Simulation summary

At the PET-OMAD-S (machine-learned potential) level, TaNbCo4Al6 [I4/mmm] (-0.5% biaxial strain in the (100) plane) shows an E_strained − E_unstrained of 0.598 meV per atom and a mean in-plane stress σ∥ (positive = tensile) of -1.514 GPa.
At the PBEsol level, monoclinic ordered GeS₀.₅Te₀.₅ [Cm, #8] ((100)-plane biaxial strain: +1.5%) shows an E_strained − E_unstrained of 3.090 meV per atom and a mean in-plane stress σ∥ (positive = tensile) of 1.412 GPa.
At the MACE-MPA-0 (machine-learned potential) level, monoclinic NaLiCdO₂ [C2/m, #12] ((001)-plane biaxial strain: +1.5%) shows an E_strained − E_unstrained of 2.305 meV per atom and a mean in-plane stress σ∥ (positive = tensile) of 1.755 GPa.
At the PBEsol level, tetragonal Cu₂ZnI₄ [I-42m, #121] (+2% uniaxial strain parallel to [100]) shows an E_strained − E_unstrained of 0.796 meV per atom and an axial stress under uniaxial loading (tensile positive) of 0.433 GPa.
According to r2SCAN, zinc-blende BeS [F-43m] (+2% biaxial strain in the (110) plane, other dimensions held) has an E_strained − E_unstrained of 8.283 meV per atom and a mean in-plane stress σ∥ (positive = tensile) of 4.545 GPa.
At the SOGGA level, trigonal In₄N₃As [P3m1, #156] (-3.6% uniaxial strain parallel to [0001]) (remark: doubtful) shows an E_strained − E_unstrained of 10.23 meV per atom.
According to r2SCAN, rhombohedral MgZn₄Se₃Te₂ [R3m, #160] ((0001)-plane biaxial strain: +2%) has an E_strained − E_unstrained of 6.587 meV per atom and a mean in-plane stress σ∥ (positive = tensile) of 1.975 GPa.
According to HSE06, B2 AuMg ((001)-plane biaxial strain: +0.75%) (remark: doubtful: the k-mesh, or the interpolation on it, may be too coarse) has an E_strained − E_unstrained of 0.485 meV per atom and a mean in-plane stress σ∥ (positive = tensile) of 0.871 GPa.